crystal  symmetry  system  method  result
Ag1 Lu1 Si1  P6̄2m  [11̄00]–[112̄0] shear strain: +3.38%  PBEsol  DOS near E_F (about ±0.2 eV) 0.153 states/eV per atom; strain energy E_s 4.166 meV atom⁻¹; shearing stress (τ) 2.141 GPa
ScHf2TiC4  P2/m  -  r2SCAN  DOS near E_F (about ±0.2 eV) 0.276 states/eV per atom
Hf1 Se1  P6₃/mmc  at the lattice parameters of TiSe  v2-sregTM  DOS near E_F (about ±0.2 eV) 0.322 states/eV per atom; mean Fermi velocity ⟨v_F⟩ 4.707 10⁵ m/s
C1 In1 Nb1 Ta1  P3̄m1  -  OFR2  DOS near E_F (about ±0.2 eV) 0.428 states/eV per atom
1T-PdSe2  P-3m1  +3.6% shear strain between [0001] and [1-100]  AM05  DOS near E_F (about ±0.2 eV) 0.413 states/eV per atom; mean Fermi velocity ⟨v_F⟩ 5.763 10⁵ m/s; strain energy E_s 1.806 meV atom⁻¹; shearing stress (τ) 0.907 GPa
Al1 C2 Hf5  P6̄m2  -  PBEsol  DOS near E_F (about ±0.2 eV) 0.385 states/eV per atom
B2 RhIn  -  +1% strain applied along the [111] axis  r²SCAN+rVV10  DOS near E_F (about ±0.2 eV) 0.582 states/eV per atom; mean Fermi velocity ⟨v_F⟩ 3.902 10⁵ m/s; strain energy E_s 1.032 meV atom⁻¹; tension-positive uniaxial stress 2.054 GPa
Cr1 Hf1 Mo2 N4  P3m1  -  SCAN  DOS near E_F (about ±0.2 eV) 0.486 states/eV per atom; highest spin magnetic moment among all atomic sites 0.000 Bohr magnetons